r2SCAN+U+rVV10 gives the (100) surface plane of Sr3CuO6 (space group P21/c) an ionization energy of 4.50 eV.
r2SCAN+rVV10 predicts that the (011) surface plane of BaB2O4 (space group P21/c) has an ionization energy of 6.28 eV.
r2SCAN predicts that the (0001) surface plane of rhombohedral DyOF (remark: 4f levels left out) has an ionization energy of 6.73 eV.
r2SCAN+rVV10 predicts that the (100) surface plane of AgSbS (space group Pnma) has an ionization energy of 4.83 eV.
r2SCAN predicts that the (01-12) surface of In2Cr3O12 (space group R-3) (no spin) has an ionization energy of 8.26 eV.
r2SCAN+D4 predicts that the (001) surface plane of LiSbS2 (space group C2/m) has an ionization energy of 5.65 eV.
r2SCAN predicts that the (10-17) surface plane of thallium scandium oxide (TlScO2) (space group R-3m) has an ionization energy of 4.78 eV.
r2SCAN predicts that the (011) surface plane of ZnSO4 (space group Pnma) has an ionization energy of 8.16 eV.
r2SCAN+rVV10 predicts that the (001) surface of Zn2SnSiAs4 (space group I-42m) has an ionization energy of 4.70 eV.
r2SCAN gives the (20-1) surface plane of palladium gallium tin oxide (PdGa20Sn4O40) (space group C2/m) an ionization energy of 8.09 eV.
r2SCAN predicts that the (101) surface plane of tetragonal scheelite VBiO4 has an ionization energy of 6.30 eV.
r2SCAN+rVV10 predicts that the (10-14) surface plane of potassium yttrium sulfide (KYS2) (space group R-3m) has an ionization energy of 5.05 eV.
r2SCAN predicts that the (100) surface plane of potassium lithium titanium oxide (K2Li2TiO4) (space group P21/c) has an ionization energy of 4.33 eV.
r2SCAN gives the (101) surface plane of kotoite-type Cd3B2O6 an ionization energy of 5.93 eV.
r2SCAN+rVV10 predicts that the (10-1) surface of Li4Ca3Si2N6 (space group C2/c) has an ionization energy of 3.32 eV.
r2SCAN+rVV10 predicts that the (11-20) surface plane of praseodymium rhodium telluride (Pr3RhTe4) (space group R3m) (remark: 4f levels left out) has an ionization energy of 3.71 eV.
r2SCAN predicts that the (2-1-12) surface plane of nickel cobalt oxide (Ni6Co2O9) (space group P-31m) has an ionization energy of 4.92 eV.
r2SCAN gives the (001) surface plane of Ge2SiP4 (space group I-42m) an ionization energy of 5.49 eV.
r2SCAN predicts that the (103) surface plane of Sr2Ca3O9 (space group C2/m) has an ionization energy of 4.87 eV.
r2SCAN predicts that the (10-1) surface plane of lanthanum aluminum oxide (LaAl3O6) (space group C2/c) has an ionization energy of 6.86 eV.
r2SCAN+rVV10 gives the (010) surface plane of copper gold tantalum telluride (CuAu2TaTe4) (space group I222) an ionization energy of 4.46 eV.
r2SCAN+rVV10 gives the (10-10) surface plane of gallium aluminum selenide (GaAlSe3) (space group P31c) an ionization energy of 5.76 eV.
r2SCAN+rVV10 gives the (001) surface plane of lanthanum niobium oxide (LaNbO4) (space group I41/a) an ionization energy of 7.15 eV.
r2SCAN+rVV10 predicts that the (001) surface plane of Al5KSb4Te2 (space group I-4m2) has an ionization energy of 2.41 eV.